Simulation summary

With DFT-PBEsol, we obtain for orthorhombic AgCu3Ni2Sn2 (Amm2, No. 38) (at 4 GPa) an electronic DOS in a window of about ±0.2 eV centered on the Fermi energy of 0.446 states/eV per atom.
With LAK, we obtain for orthorhombic NbMo (Cmmm, No. 65) an electronic DOS in a window of about ±0.2 eV centered on the Fermi energy of 0.706 states/eV per atom, a mean Fermi velocity ⟨vF⟩ of 6.779 10⁵ m/s and an energy per atom referenced to the Cmm2 structure of -15.04 meV per atom.
With DFT-PBE, we obtain for rhombohedral nickel monoaluminide (NiAl) (R-3m, No. 166) an electronic DOS in a window of about ±0.2 eV centered on the Fermi energy of 0.385 states/eV per atom and a mean Fermi velocity ⟨vF⟩ of 6.501 10⁵ m/s.
With PW91, we obtain for rock-salt lanthanum phosphide (Fm-3m, No. 225) (remark: doubtful) an electronic DOS in a window of about ±0.2 eV centered on the Fermi energy of 0.095 states/eV per atom.
With rev-vdW-DF2, we obtain for 1T-titanium diselenide ((0001) in-plane biaxial strain of -1.6%) an electronic DOS in a window of about ±0.2 eV centered on the Fermi energy of 0.322 states/eV per atom, a mean Fermi velocity ⟨vF⟩ of 4.124 10⁵ m/s, a strain energy Es of 4.894 meV per atom and a mean in-plane stress (negative in compression) of -2.101 GPa.
With DFT-r2SCAN, we obtain for Sc3La (Fm-3m) an electronic DOS in a window of about ±0.2 eV centered on the Fermi energy of 1.347 states/eV per atom and a mean Fermi velocity ⟨vF⟩ of 2.693 10⁵ m/s.
With DFT-r2SCAN, we obtain for HfMo2 (Fd-3m) (+1% uniaxial strain along [110], other dimensions held) an electronic DOS in a window of about ±0.2 eV centered on the Fermi energy of 0.492 states/eV per atom, a strain energy Es of 1.590 meV per atom and a uniaxial stress (+ tensile, − compressive) of 3.030 GPa.
Calculations on a two-dimensional crystal of ReSTe with DFT-PBE yield an electronic DOS in a window of about ±0.2 eV centered on the Fermi energy of 0.856 states/eV per atom and an average in-plane Young's modulus of the sheet of 80.70 N/m.